Computed values

Formula, System, Method, Remark, Result
gaseous SiHClBr, name: bromochlorosilyl radical, binary-encounter-Bethe (BEB) theory on Hartree-Fock orbitals with an ωB97M-V threshold, not checked against measurements, total electron-impact ionization cross section at 10 eV 0.171 Å²; total electron-impact ionization cross section at 12 eV 0.460 Å²; total electron-impact ionization cross section at 15 eV 1.79 Å²; total electron-impact ionization cross section at 20 eV 4.48 Å²; total electron-impact ionization cross section at 30 eV 7.84 Å²; total electron-impact ionization cross section at 50 eV 10.2 Å²
otherwise H-covered Si(001)-2×1, "band of the antisymmetric Si-H stretch of SiH3 bonded to Ge (2 modes per cell) at the reacting site after the step SiH4(g) → SiH3* + H* (at the two atoms of one dimer (bare Ge and bare Ge)), 2.4 nm² cell", DFT (PBEsol), "not checked against measurements; the product may have lower forms; rough, from few k-points", "infrared intensity (per cell, summed over both in-plane directions) 160 km/mol"